DFT results

According to r²SCAN ΔSCF, Ag on Ga's site in InGaZnO4 (space group P2/m) (Ga and Zn ordered in rows, charge -2, atom: Ga with 5 O at 1.87 to 1.99 Å, 3.2 Å from the defect) (remark: such values missed their lab check, which had only other elements) has a Ga 2p XPS chemical shift relative to the defect-free host of -1.08 eV, an initial-state term of ΔE_B(Ga 2p) (defective minus perfect crystal) of -1.06 eV and a ΔE_B(Ga 2p) due to final-state effects (vs. the pristine host) of -0.02 eV.
At the r²SCAN ΔSCF level, a Ga atom (with a share of the trapped electrons; neighbours O at 1.89, 1.94 and 1.95 Å; nearest metal Ga at 2.49 Å; 1.63 Å from the defect) at an O vacancy holding one H (charge -1; as H on metal; the missing O was bonded to 3 Ga; nearest metals Ga at 1.6 Å, Ga at 1.6 Å, Ga at 2.1 Å, Ga at 3.3 Å and Ga at 3.4 Å) in non-crystalline Ga₂O₃ (remark: not checked against measurements; a learned potential made the glass; metals trap two of the electrons, and in HSE06 such forms are almost never as stable as charge +1; without the cell's charged background, about 0.2 eV higher per unit of positive charge) shows a ΔE_B(Ga 2p) with respect to the pristine-film Ga average of -0.16 eV.